We ran r²SCAN on tetragonal Pb₃Sr₅ (I4/mcm) and found that its absorptive part of the interband relative permittivity at 3 eV is 9.3 and its absorptive part of the interband relative permittivity at 5 eV is 4.4.
We ran r²SCAN on rhombohedral Sn₂Na₅ (R3̄m) and found that its absorptive part of the interband relative permittivity at 3 eV is 12 and its absorptive part of the interband relative permittivity at 5 eV is 2.8.
We ran r²SCAN on orthorhombic Ir₂RhW (Amm2) and found that its absorptive part of the interband relative permittivity at 0.5 eV is 62, its absorptive part of the interband relative permittivity at 0.75 eV is 44, its absorptive part of the interband relative permittivity at 1 eV is 36, its absorptive part of the interband relative permittivity at 1.25 eV is 33, its absorptive part of the interband relative permittivity at 1.5 eV is 29 and its absorptive part of the interband relative permittivity at 2 eV is 35.
We ran r2SCAN+U on tetragonal Ni₂Tl₂O₅ (P4/mmm) and found that its absorptive part of the interband relative permittivity at 3 eV is 3.4 and its absorptive part of the interband relative permittivity at 5 eV is 4.4.
We ran r²SCAN on rhombohedral Mo₃V₂ (R3̄m) and found that its absorptive part of the interband relative permittivity at 3 eV is 22 and its absorptive part of the interband relative permittivity at 5 eV is 16.
We ran r²SCAN on tetragonal GaRu₅Mg₂P₂ (P4/mbm) and found that its absorptive part of the interband relative permittivity at 3 eV is 10 and its absorptive part of the interband relative permittivity at 5 eV is 7.9.
When CaBe2Ge2-type Ir₂HoSi₂ is calculated with r²SCAN, the absorptive part of the interband relative permittivity at 3 eV is 10 and the absorptive part of the interband relative permittivity at 5 eV is 8.5.
When Zr4TiCo (P4/mcc) is calculated with r²SCAN, the absorptive part of the interband relative permittivity at 0.5 eV is 97, the absorptive part of the interband relative permittivity at 0.75 eV is 71, the absorptive part of the interband relative permittivity at 1 eV is 62, the absorptive part of the interband relative permittivity at 1.25 eV is 44, the absorptive part of the interband relative permittivity at 1.5 eV is 33 and the absorptive part of the interband relative permittivity at 2 eV is 23.